{"compound": "B1 Na1 O4 Ti1", "space_group": "I-4", "method": "DFT-PBEsol", "lowest zone-centre optic mode frequency (negative when imaginary) [cm^-1]": 122.3}
{"compound": "NaO3 (sodium oxide)", "space_group": "Imm2", "system": "(100) surface, 9.3 Å thick film", "method": "DFT-PBEsol", "calculated electronic band gap [eV]": 0.00}
{"compound": "Pt2 S2 Se1 Te1", "space_group": "Cm", "system": "neutral Se on the Te site (site 2 of 2), vs. pure elements, 36 atoms/cell", "method": "r2SCAN+rVV10", "E_f [eV]": -0.15}
{"compound": "PtV2Se6 (platinum vanadium selenide)", "space_group": "C2/m", "system": "neutral vacant Se site (next to 3 V), vs. pure elements, 27 atoms/cell", "method": "vdW-DF-cx", "remark": "doubtful: it includes the strain energy of another functional's geometry", "E_f [eV]": 2.06}
{"compound": "CdS (cadmium sulfide)", "space_group": "P42/mnm", "experiment": "CdS (P63mc): Poisson's ratio = 0.38", "method": "DFT-PBEsol", "remark": "doubtful", "Hill-averaged Poisson ratio": 0.410}
{"compound": "AuCu3 intermetallic", "space_group": "Pmmm", "system": "(110) surface, 8.6 Å thick film", "method": "DFT-r2SCAN", "WF [eV]": 4.91}
{"compound": "hP12-WB2", "space_group": "P63/mmc", "method": "PBEsol+SOC", "density of states N(E) averaged over approximately E_F ± 0.4 eV [states/eV per atom]": 0.269}
{"compound": "Sb2AsTe2", "space_group": "C2/m", "method": "DFT (LDA)", "remark": "doubtful: it includes the strain energy of another functional's geometry", "ΔE_f [eV atom⁻¹]": -0.01}
{"compound": "AgTaO3 (silver tantalum oxide)", "space_group": "R-3c", "system": "Nb incorporated on the Ta sublattice, 1/8 substitution", "method": "DFT-HSE06", "calculated maximum gap around the Fermi energy [eV]": 3.136, "calculated HOMO-LUMO energy gap ΔE_HL [eV]": 3.136}
{"compound": "As1 Be13 Te12", "space_group": "P1", "system": "well-separated dopants", "method": "PET-OMat-S+D3(BJ) (machine-learned potential)", "defect–defect interaction energy (negative if attractive) [eV]": 0.322}
{"compound": "Rh3NiAl6", "space_group": "P3m1", "system": "(11-20) surface, 6.2 Å film", "method": "WC", "WF [eV]": 4.52}
{"compound": "Al1 As2 In5 P4", "space_group": "Pm", "system": "Se incorporated on the P sublattice (site 3 of 4), 1/16 substitution", "method": "DFT-HSE06", "calculated maximum gap around the Fermi energy [eV]": 1.134, "calculated HOMO-LUMO energy gap ΔE_HL [eV]": 0.000}